r2SCAN meta-GGA run on La2PtGa2 in C2/m finished: plasma frequency = 2.75 eV, v_F,rms = 3.21 ×10⁵ m/s, λ × ρ_0 = 22.8 ×10⁻¹⁶ Ω m², plasma frequency along the direction where it is lowest = 1.81 eV, largest principal value of ω_p = 3.57 eV, resistivity scaling figure of merit ρλ for the best axis = 14.8 ×10⁻¹⁶ Ω m²
r²SCAN+rVV10 run on Sr8As2P3 in #65 finished: plasma frequency = 1.39 eV, v_F,rms = 3.52 ×10⁵ m/s, λ × ρ_0 = 96.2 ×10⁻¹⁶ Ω m², plasma frequency along the direction where it is lowest = 1.31 eV, largest principal value of ω_p = 1.45 eV, resistivity scaling figure of merit ρλ for the best axis = 86.9 ×10⁻¹⁶ Ω m²